crystal & space group & case & functional & remark & result \\
\hline
reaction MoO2Cl2(g) + 10 SiH2Cl2(g) → MoSi2(s) + 5 SiHCl3(g) + SiCl2(g) + 2 SiO(g) + 5 H2(g) + 5 HCl(g) & - & - & r2SCAN+rVV10//rev-vdW-DF2 & this method missed its lab check, putting depositions too far uphill & electronic reaction energy 6.02 eV; reaction free energy with each gas at 1 bar (200 °C) 1.87 eV; reaction free energy with each gas at 1 bar (300 °C) 1.09 eV; reaction free energy with each gas at 1 bar (400 °C) 0.30 eV \\
gallium mononitride & - & As_{N}–B_{Ga}, charge +1, spin 1/2, about Cs symmetry, nucleus: Ga with 3 N at 1.92 to 1.93 Å and 1 As at 2.31 Å, 2.31 Å from the atom with the most spin & PBEsol on HSE06 geometries & - & quadrupole coupling eQVzz/h of ⁶⁹Ga 15.3 MHz; net spin on the atom (in its Voronoi cell) 0.013 electrons \\
O vacancy with 2 added H atoms near the amorphous La2O3/amorphous HfO2 interface & - & 0.5 Å into the amorphous HfO2 from interface 1 & r2SCAN & one site in one model; a metastable level in HSE06; the glass itself may hold the carrier; includes a wider rearrangement of the stack; its depth differs with its charge; the same calculation in HSE06 missed its lab check & transition level above valence band of amorphous La2O3 (+2/+1) 3.65 eV \\
β-gallium sesquioxide & C2/m, No. 12 & Li_{Ga}–Li_{Ga}, charge -1, spin 1/2, on the Ga site with 4 O at a mean 1.84 Å and the Ga site with 4 O at a mean 1.84 Å, about C2 symmetry, nucleus: Ga with 4 O at 1.83 to 1.86 Å, 1.84 Å from the atom with the most spin, mean of 2 alike & r2SCAN on HSE06 geometries & - & quadrupole coupling eQVzz/h of ⁶⁹Ga -14.3 MHz; net spin on the atom (in its Voronoi cell) -0.004 electrons \\
an antiparallel bilayer of CdI2-type CaCl2 in AbC AcB stacking & - & sites lettered from the bottom, anions in capitals & rev-vdW-DF2 with spin-orbit coupling & not checked against measurements & mean electrostatic potential at the upper layer's atoms minus the lower's -64.5 mV \\
cubic indium monoarsenide & F-43m, No. 216 & in biaxial tension in (100), equal strains in the plane, free along its normal & r2SCAN & - & distance between the In-As neighbours that the load stretches most (at 0% biaxial strain) 2.646 Å; distance between the In-As neighbours that the load stretches most (at 0.8% biaxial strain) 2.652 Å; distance between the In-As neighbours that the load stretches most (at 2% biaxial strain) 2.662 Å; distance between the In-As neighbours that the load stretches most (at 4% biaxial strain) 2.678 Å; distance between the In-As neighbours that the load stretches most (at 6% biaxial strain) 2.695 Å; distance between the In-As neighbours that the load stretches most (at 8% biaxial strain) 2.712 Å \\
a-In-Ga-O (cation ratio In:Ga = 1:1) & - & In atom (with a share of the trapped electrons; neighbours O at 2.12, 2.14, 2.20 and 2.25 Å; H at 1.80 Å; nearest metal In at 3.10 Å; 1.8 Å from the defect) at an O vacancy with one H 2.6 Å away (charge -1; as H on metal; the missing O was bonded to 2 In and 1 Ga; the metals nearest to the vacant site are Ga at 1.6 Å, In at 1.9 Å, In at 2.0 Å, Ga at 3.6 Å and In at 3.7 Å) & r2SCAN & not checked against measurements; a learned potential made the glass; metals trap two of the electrons, and in HSE06 such forms are almost never as stable as charge +1; without the cell's charged background, about 0.2 eV higher per unit of positive charge; with the core hole its sign may differ & initial-state In 1s binding-energy shift (relative to its element's mean in the defect-free film) -0.18 eV; initial-state In 1s binding-energy shift (relative to the same atom without the defect) -0.18 eV \\
germanium interstitial in amorphous W50Si20N30 & - & relaxed from the largest voids, mean over sites & RPBE on r2SCAN geometries & the same calculation in r2SCAN missed its lab check; a learned potential made the glass; the glass settled further at some sites; some hops end in hardly any well; a lower path may be missing; other atoms move most in some hops; single hops understate the barrier to diffusion & barrier of the easiest single hop 2.11 eV; solution energy at the easiest hop's saddle (against bulk Ge) 2.68 eV \\
Ge(100) slab with S surface coverage of 12.5 atoms per square nanometre, built from the bare p(2×2) surface with buckled dimers & - & 1.28 nm² cell & r2SCAN+rVV10 & a rebuilt layer, which a real surface needn't reach; this method missed its lab check on level shifts & shift of the vacuum level from the unmodified surface (against the potential deep in the slab) 1.09 eV \\
Si0.5Ge0.5(100)-(2×1), with one F on each dimer atom & - & etch step (*Si)2(*SiF)GeF + HF(g) → (*Si)2GeF2 + *SiHF (HF breaking the Ge-Si dimer bond), at a site where one Ge atom starts bonded to F at 1.74, Si at 2.40, Si at 2.41, Si at 2.46 Å, 1.22 nm² cell & ωB97M-V//r2SCAN+rVV10 & r2SCAN+rVV10 missed its lab check on barriers; one random arrangement of the alloy & activation barrier (from the adsorbed state) 1.86 eV \\
cubic tungsten mononitride & Pm-3m, No. 221 & Pd_{i} & PBEsol on r2SCAN geometries & not checked against measurements; it pushes an atom of W off its site & solution energy (against bulk Pd) 3.45 eV \\
monoclinic zirconium(IV) oxide & - & Ti_{Zr}–O_{i}, charge +1, spin 1/2, about C1 symmetry, nucleus: O with 2 Zr at 2.06 to 2.08 Å and 1 Ti at 2.10 Å, 3.2 Å from the atom with the most spin & HSE06 & the sign means little, as η is near 1 & quadrupole coupling eQVzz/h of ¹⁷O -1.72 MHz; field-gradient asymmetry η 0.99 \\
third intermediate, aqueous hydrolysis of Si-O in SiF3-OSi(OH)3 (cluster model of SiO2) & - & 6 further explicit waters, in pure water, associative path; at this point: adduct & B3LYP-D4/C-PCM & - & Si-O distance (bond to the leaving group) 1.916 Å \\
Si(100)-(2×1):Br with one Br per dimer Si atom & - & one impact of a neutral 25 eV F atom, incident along the normal, on a line that passes 0.93 Å from Br 2.1 Å above the top and 0.70 Å from Si at the top, slab at 0 K, depths below the host's highest atom, negative above it & r2SCAN molecular dynamics & one trajectory, not a mean & depth of the projectile (at 26.1 fs) -2.07 Å; depth of the projectile (at 30.4 fs) -1.74 Å; depth of the projectile (at 44.7 fs) -0.61 Å; depth of the projectile (at 68.4 fs) -0.39 Å; depth of the projectile (at 160 fs) -1.13 Å; depth of the projectile (at 363.5 fs) -0.94 Å \\
WSe2 multilayer (6 layers, AbA/BcB/AbA/BcB/CaC/BcB stacking, bottom to top) & - & sites lettered from the bottom, anions in capitals & rev-vdW-DF2 with spin-orbit coupling & not checked against measurements & share of the conduction band minimum on layer 5 from the bottom 8 %; share of the conduction band minimum on layer 6 from the bottom 3 % \\
YF3(010) with one added YF3 unit & - & reaction Y* + 3 F* + 2 HCl(g) → YFCl2(g) + 2 HF(g) at the added Y atom (originally bonded to 6 F), 1.66 nm² cell & ωB97M-V//r2SCAN+rVV10 & r2SCAN+rVV10 missed its lab check on which materials etch & overall reaction energy per atom removed 3.45 eV \\
α-cristobalite SiO2(101) with 4.9 single silanols per nm² & - & reaction Al-O-H* + ZrCl4 → Al-O-ZrCl3* + HCl (next cycle's ligand exchange; following O-H* + AlMe3 → O-AlMe2* + CH4 and then O-AlMe2* + H2O → O-AlMe(OH)* + CH4 and then O-AlMe(OH)* + H2O → O-Al(OH)2* + CH4; the grafted Al is bonded to one O and one OH of the surface), 1.63 nm² cell & HSE06-D3(BJ)//r2SCAN+rVV10 & the starting surface has a lower form & calculated gap of the thin slab with its surface states (before the step) 7.22 eV; highest occupied level of the slab (before the step, relative to vacuum) -8.48 eV; lowest unoccupied level of the slab (before the step, relative to vacuum) -1.26 eV; calculated gap of the thin slab with its surface states (at the transition state) 5.56 eV; calculated gap of the thin slab with its surface states (after the step, with any gaseous product gone) 5.81 eV; highest occupied level of the slab (after the step, with any gaseous product gone, relative to vacuum) -8.83 eV \\
the third transition state in the aqueous cleavage of the Si-Ge bond of Si(OH)3-Ge(SiH3)3 (a cluster model of SiGe) by HF2⁻ & - & 3 further explicit waters, etchant at 1 mol/L, associative path; at this point: H transfer & ωB97M-V/SMD//B3LYP-D4 & - & intrinsic atomic orbital charge on the central Si 1.95 e; intrinsic atomic orbital charge on the leaving Ge -0.40 e \\
TaSi2 & P6222 & Rh migration by the vacancy mechanism, on Si's site, paired with a vacancy of Si & r2SCAN & not checked against measurements; activation energies built on it missed their lab check & migration barrier (along [001]) 1.12 eV; upper bound on the migration barrier (in all three dimensions) 1.42 eV; top of the highest hop in which the guest moves (above the lowest guest-vacancy pair) 0.86 eV \\
hexagonal dipalladium silicide & P-62m, No. 189 & B_{i}, most stable site, B taken from B2H6 with release of H2 & PBEsol on rescaled r2SCAN geometries & not checked against measurements & solution energy (without zero-point energy) 1.05 eV; solution energy (with zero-point energy from r2SCAN) 0.70 eV \\
chlorine interstitial (Cl_i) in amorphous Ga-Zn oxide with Ga:Zn = 1:1 & - & mean over sites & HSE06 (relaxed in HSE06) + transition-state theory with r2SCAN prefactors & a learned potential made the glass; not checked against measurements; a lower hop is often missed; one hop doesn't show how mobile it is & log10 of the lowest-barrier hop's rate per second (charge -1, Cl moves to another place, at 100 °C) -5.5; log10 of the lowest-barrier hop's rate per second (charge -1, Cl moves to another place, at 250 °C) -0.3; log10 of the lowest-barrier hop's rate per second (charge -1, Cl moves to another place, at 400 °C) 2.6 \\
cubic yttrium sesquioxide & Ia-3, No. 206 & H_{i}–H_{i}, charge +1, spin 1/2, about C1 symmetry, nucleus: O with 4 Y at 2.26 to 2.33 Å and 1 H at 2.40 Å, 2.4 Å from the atom with the most spin & HSE06 & this charge is never the stable one & net p spin on the atom (in its PAW sphere) 0.061 electrons \\
gaseous Mo(CO)5(thf) & - & name: pentacarbonyl(tetrahydrofuran)molybdenum & G0W0@ωB97X-D3(BJ)//ωB97X-D3(BJ) & not checked against measurements & binding energy of occupied level 19 (counted from the highest, with levels of like energy grouped) 18.0 eV; binding energy of occupied level 20 (counted from the highest, with levels of like energy grouped) 18.4 eV; binding energy of occupied level 21 (counted from the highest, with levels of like energy grouped) 18.7 eV; binding energy of occupied level 22 (counted from the highest, with levels of like energy grouped) 20.7 eV; binding energy of occupied level 23 (counted from the highest, with levels of like energy grouped) 20.7 eV; binding energy of occupied level 24 (counted from the highest, with levels of like energy grouped) 24.8 eV \\
2H-WS2 & P63/mmc & C on S's site next to C on S's site, 2H polytype, at the measured lattice, charge -2, D3h symmetry, local vibrational mode: the 3rd highest of 5, shared by the defect's C and C & r2SCAN & - & isotope shift of the harmonic wavenumber (¹³C in place of ¹²C at both of the defect's C) -25.3 cm-1 \\